formula & space group & theory & remark & lowest optical phonon at the zone centre (negative if imaginary) [cm⁻¹] \\
\hline
hexagonal Ti₂ZrC & No. 194 & HSE & - & 32.07 \\
rhombohedral CsRb₃Gd₄Te₈ & No. 166 & HSE & - & 41.90 \\
Ir2As3N & P21 & SevenNet-l3i5 (machine-learned potential) & doubtful: it relaxed to a cell whose proportions differ from the given one's by over 8% & 58.52 \\
monoclinic IrAgCu₂ & No. 10 & LDA & - & 71.41 \\
tetragonal NiAl₇ & No. 139 & GGA-PBEsol & - & 78.14 \\
tetragonal Y₄BiS₃ & No. 139 & PET-OMat-S (machine-learned potential) & - & 49.27 \\
matlockite-type BaFCl & P4/nmm & PET-OMat-S (machine-learned potential) & - & 76.98 \\
orthorhombic Nb₃WCo₂Ge₃ & No. 38 & SevenNet-l3i5 (machine-learned potential) & - & 85.26 \\
rhombohedral Rb₅CuBiP & No. 160 & SevenNet-l3i5 (machine-learned potential) & - & 36.46 \\
TaW6Mo & P4/mmm & SevenNet-0 (machine-learned potential) & - & 56.37 \\
Y4Cu2ZnGa & R-3m & PET-OMat-S (machine-learned potential) & - & 66.77 \\
orthorhombic ZrTi₂N & No. 65 & GGA-PBEsol & - & 176.9 \\
CaLa2IrO6 & R-3 & r²SCAN & - & -1100 \\
rhombohedral Ag₃Mn₃VTe₈ & No. 166 & GGA-PBEsol & - & 22.21 \\
Hf4Zr2InBi2 & Amm2 & MACE-MPA-0 (machine-learned potential) & - & 46.52 \\
tetragonal VRh₈ & No. 139 & GFN1-xTB (tight binding) & - & 91.28 \\